r2SCAN shifted to the HSE06 gap predicts that monoclinic BaW2TeO9 (P21, No. 4) has a refractive index at 589 nm (at 43° from a) of 2.10, a refractive index at 589 nm (at 44° from c) of 2.17 and a refractive index at 589 nm (along b) of 2.19. r2SCAN shifted to the HSE06 gap predicts that KCN4HO5 (Cc) has a refractive index at 589 nm (along c) of 1.54, a refractive index at 589 nm (perpendicular to the bc plane) of 1.83 and a refractive index at 589 nm (along b) of 1.83. r2SCAN+rVV10 shifted to the HSE06 gap predicts that orthorhombic C2H8CdCl2N4S2 (Pmn21, No. 31) has a refractive index at 589 nm (along a) of 1.99, a refractive index at 589 nm (along b) of 1.94 and a refractive index at 589 nm (along c) of 1.72. r2SCAN shifted to the HSE06 gap predicts that orthorhombic RbMoO2F3 (Imma, No. 74) has a refractive index at 589 nm (along a) of 1.84, a refractive index at 589 nm (along b) of 1.58 and a refractive index at 589 nm (along c) of 1.69. r2SCAN+rVV10 shifted to the HSE06 gap predicts that PaI4F (I4/m) has a refractive index at 589 nm (across c) of 2.53 and a refractive index at 589 nm (along c) of 1.87. r2SCAN+rVV10 shifted to the HSE06 gap gives triclinic C11H10O4 (P-1, No. 2) a refractive index at 589 nm (at 24° from a) of 1.67, a refractive index at 589 nm (at 43° from b) of 1.88 and a refractive index at 589 nm (at 27° from c) of 1.90. r2SCAN shifted to the HSE06 gap predicts that tetragonal Ra2PtH4 (I4/mmm, No. 139) has a refractive index at 589 nm (across c) of 3.00 and a refractive index at 589 nm (along c) of 2.47. r2SCAN+U shifted to the HSE06 gap gives monoclinic Fe(NH3)2PO4 (P21/c, No. 14) a refractive index at 589 nm (perpendicular to the ab plane) of 1.72, a refractive index at 589 nm (along b) of 1.72 and a refractive index at 589 nm (along a) of 1.77. r2SCAN+rVV10 shifted to the HSE06 gap gives triclinic Hg2RuBr8 (P-1, No. 2) a refractive index at 589 nm (at 45° from a) of 1.39, a refractive index at 589 nm (at 47° from a) of 2.16 and a refractive index at 589 nm (at 55° from c) of 2.58. r2SCAN+rVV10 shifted to the HSE06 gap gives monoclinic C8H4BrN2OTl (P21/c, No. 14) a refractive index at 589 nm (along b) of 1.84, a refractive index at 589 nm (at 49° from c) of 1.97 and a refractive index at 589 nm (at 12° from a) of 2.41. r2SCAN shifted to the HSE06 gap predicts that LiCa3RuO6 (R-3c) has a refractive index at 589 nm (across c) of 2.31 and a refractive index at 589 nm (along c) of 2.34. r2SCAN+rVV10 shifted to the HSE06 gap gives triclinic NH4NiWSe4 (P1, No. 1) a refractive index at 589 nm (at 48° from c) of 2.15, a refractive index at 589 nm (at 43° from b) of 2.39 and a refractive index at 589 nm (at 9° from a) of 3.13. r2SCAN+rVV10 shifted to the HSE06 gap gives Ba2ZnP2 (Cmc21) a refractive index at 589 nm (along a) of 3.36, a refractive index at 589 nm (along b) of 3.42 and a refractive index at 589 nm (along c) of 3.27. r2SCAN shifted to the HSE06 gap predicts that triclinic KLi2PbF8 (P-1, No. 2) has a refractive index at 589 nm (at 25° from b) of 1.43, a refractive index at 589 nm (at 33° from c) of 1.45 and a refractive index at 589 nm (at 36° from a) of 1.58. r2SCAN shifted to the HSE06 gap gives beta-uranyl sulfate (P21/c, No. 14) a refractive index at 589 nm (at 4° from a) of 1.77, a refractive index at 589 nm (nearly perpendicular to the ab plane) of 1.79 and a refractive index at 589 nm (along b) of 1.83. r2SCAN shifted to the HSE06 gap gives monoclinic Sr2InNbO6 (C2/m, No. 12) a refractive index at 589 nm (along b) of 2.06, a refractive index at 589 nm (at 20° from a) of 2.07 and a refractive index at 589 nm (at 15° from c) of 2.08. r2SCAN+rVV10 shifted to the HSE06 gap predicts that monoclinic C12H17NS2 (P21, No. 4) has a refractive index at 589 nm (at 42° from c) of 1.76, a refractive index at 589 nm (along b) of 1.78 and a refractive index at 589 nm (at 26° from a) of 1.92. r2SCAN+U+rVV10 shifted to the HSE06 gap predicts that monoclinic NaTlMnCl4 (P21/m, No. 11) has a refractive index at 589 nm (along b) of 1.80, a refractive index at 589 nm (at 5° from a) of 1.83 and a refractive index at 589 nm (nearly perpendicular to the ab plane) of 1.87. r2SCAN+rVV10 shifted to the HSE06 gap predicts that tetragonal Ba4TeSe3 (I4/mmm, No. 139) has a refractive index at 589 nm (across c) of 2.39 and a refractive index at 589 nm (along c) of 2.38. r2SCAN+U shifted to the HSE06 gap gives triclinic Li6V2OF11 (P1, No. 1) a refractive index at 589 nm (at 33° from b) of 1.53, a refractive index at 589 nm (at 5° from a) of 1.54 and a refractive index at 589 nm (at 36° from c) of 1.98. r2SCAN+rVV10 shifted to the HSE06 gap gives triclinic TlAuH2Cl8 (P-1, No. 2) a refractive index at 589 nm (at 25° from b) of 1.80, a refractive index at 589 nm (at 43° from a) of 2.03 and a refractive index at 589 nm (at 28° from c) of 2.17. r2SCAN+rVV10 shifted to the HSE06 gap predicts that monoclinic Li2In2Te3S (C2, No. 5) has a refractive index at 589 nm (along b) of 2.76, a refractive index at 589 nm (at 46° from c) of 2.78 and a refractive index at 589 nm (at 20° from a) of 2.86. r2SCAN+rVV10 shifted to the HSE06 gap gives rhombohedral Rb4La3USe8 (R-3m, No. 166) a refractive index at 589 nm (across c) of 2.16 and a refractive index at 589 nm (along c) of 2.15. r2SCAN shifted to the HSE06 gap predicts that orthorhombic lanthanum titanium oxynitride (LaTiO2N) (I212121, No. 24) has a refractive index at 589 nm (along a) of 2.86, a refractive index at 589 nm (along b) of 3.32 and a refractive index at 589 nm (along c) of 2.60. r2SCAN+rVV10 shifted to the HSE06 gap gives orthorhombic RbLi2TaSe4 (Ama2, No. 40) a refractive index at 589 nm (along a) of 2.26, a refractive index at 589 nm (along b) of 2.27 and a refractive index at 589 nm (along c) of 2.30. r2SCAN+U shifted to the HSE06 gap gives triclinic Co2GeF8 (P-1, No. 2) a refractive index at 589 nm (at 48° from b) of 1.52, a refractive index at 589 nm (at 23° from a) of 1.53 and a refractive index at 589 nm (at 38° from c) of 1.54. r2SCAN+rVV10 shifted to the HSE06 gap predicts that C24H24MnN6O4 (P-1) has a refractive index at 589 nm (at 45° from c) of 1.62, a refractive index at 589 nm (at 10° from b) of 1.84 and a refractive index at 589 nm (at 44° from a) of 1.87. r2SCAN+U shifted to the HSE06 gap predicts that triclinic K2UCl4F2 (P-1, No. 2) has a refractive index at 589 nm (at 45° from a) of 1.61, a refractive index at 589 nm (at 41° from c) of 1.67 and a refractive index at 589 nm (at 52° from b) of 1.70. r2SCAN shifted to the HSE06 gap gives tetragonal CsAs4F13 (I-4, No. 82) a refractive index at 589 nm (across c) of 1.55 and a refractive index at 589 nm (along c) of 1.58. r2SCAN shifted to the HSE06 gap predicts that Y2Cu2O5 (Pnma) has a refractive index at 589 nm (along a) of 2.49, a refractive index at 589 nm (along b) of 2.17 and a refractive index at 589 nm (along c) of 2.50. r2SCAN+rVV10 shifted to the HSE06 gap gives orthorhombic RbAuThS3 (Cmcm, No. 63) a refractive index at 589 nm (along a) of 2.59, a refractive index at 589 nm (along b) of 2.36 and a refractive index at 589 nm (along c) of 2.63. r2SCAN+U shifted to the HSE06 gap predicts that tetragonal Sr2NiTeO6 (I4/m, No. 87) has a refractive index at 589 nm (across c) of 1.98 and a refractive index at 589 nm (along c) of 2.00.